formula & space group & functional & crystal density [g/cm³] & mean nearest-neighbour distance [Å] & cell parameter a [Å] & cell parameter along the c axis [Å] & average As-site bond length (4 nearest neighbors) [Å] \\
\hline
CuAu-ordered Al₀.₅Ga₀.₅As & P-4m2, #115 & PBE & 4.325 & 2.484 & 4.063 & 5.734 & 2.486 \\